* Tl2PbZrS4 (C2/c, No. 15): r2SCAN meta-GGA net magnetic moment μ 0.00 μB/atom
* CuAlGeTe4 (I-4), (101) surface: r2SCAN+rVV10 (remark: may be polar) γ_surf 0.54 J/m²